Task: estimate the r2SCAN+rVV10 result for O3 adsorbed on bare Ru(0001) (coverage 0.99 per nm², reacted: split into 3 × O (on Ru), 2 O-O bonds opened).
Answer: total Bader charge on the initial adsorbate atoms -2.65 e and work function change upon adsorption 0.23 eV